[r²SCAN] rhombohedral BiFeO3: largest single-site spin moment (m_max) = 3.758 Bohr magnetons; vs lab value: ordered moment = 3.7 μB (perovskite, for Fe, neutron diffraction)
[PW91] HfTi2VO8 in P-1: largest single-site spin moment (m_max) = 0.889 Bohr magnetons
[GGA-PBEsol] YN, (001) film, about 7 Å thick, with Gd for the outermost Y: largest single-site spin moment (m_max) = 6.791 Bohr magnetons
[GGA-PBEsol] orthorhombic InAlAsP in Pmm2, neutral arsenic vacancy (V_{As}), 32-site supercell: largest single-site spin moment (m_max) = 0.055 Bohr magnetons
[GGA-PBE] rhombohedral FePd (11-20) surface in R-3m, t_film = 5.4 Å (remark: doubtful: differences from other cells or methods may come from unequal k-meshes, smearings or other settings): largest single-site spin moment (m_max) = 3.007 Bohr magnetons
[rev-vdW-DF2] Cr4SO3Br4, two-dimensional crystal: largest single-site spin moment (m_max) = 2.924 Bohr magnetons
[PBE+U] ScBi2FeO6 in R3: largest single-site spin moment (m_max) = 4.131 Bohr magnetons
[GGA-PBEsol] Ga5AlN3P3 in P3m1, neutral Ga vacancy (site 5 of 5), 48-atom cell: largest single-site spin moment (m_max) = 0.285 Bohr magnetons
[HSE] orthorhombic BaSrCoMnO5 in Pmmm: largest single-site spin moment (m_max) = 3.516 Bohr magnetons
[r²SCAN] rhombohedral Sn3Ge3N8 in R-3m, chromium on the germanium site (Cr_{Ge}) (4-fold site), on 1 of 6 sublattice sites: largest single-site spin moment (m_max) = 1.994 Bohr magnetons
[HSE] monoclinic ZrVS4 in Pc: largest single-site spin moment (m_max) = 1.347 Bohr magnetons
[PW91] monoclinic BaMoAsPO8 in Cm: largest single-site spin moment (m_max) = 1.581 Bohr magnetons, mixing energy relative to BaMoP2O8 and BaMoAs2O8 in the C2/m structure = 5.458 meV atom⁻¹
[HSE] monoclinic MnZnBr4 in P2/m: largest single-site spin moment (m_max) = 4.542 Bohr magnetons
[HSE03] 1T-SnSSe, antimony on the selenium site (Sb_{Se}), doped at 1 in 9, biaxially strained by +0.75% in the (0001) plane: largest single-site spin moment (m_max) = 0.268 Bohr magnetons
[GGA-PBE] K4Li2AsP in Amm2, neutral Li vacancy, under -3% of biaxial strain in the (001) plane (on the ordered crystal's own axes), 32-atom cell: largest single-site spin moment (m_max) = 0.150 Bohr magnetons
[GGA-PBEsol] orthorhombic GeSiO4 in Cmmm, nitrogen on the oxygen site (N_{O}) (next to 1 Ge and 2 Si), 25% N doping, +2% biaxial strain in the (001) plane ({001} in the parent tetragonal cell) (remark: doubtful): largest single-site spin moment (m_max) = 0.307 Bohr magnetons